Au12Cu3Cr [P4/mmm, tetragonal]
functional: r2SCAN
Cr atomic magnetic moment μ(Cr): 3.87 μB

SnIr3Mg2 [R-3m, rhombohedral]
functional: r2SCAN
Ir atomic magnetic moment μ(Ir): 0.25 μB

InY3 [P63/mmc, hexagonal]
functional: r2SCAN
Y atomic magnetic moment μ(Y): 0.38 μB
In atomic magnetic moment μ(In): -0.10 μB

CoZnRb6O5 [Cm, monoclinic]
functional: r²SCAN+U
Co atomic magnetic moment μ(Co): 2.36 μB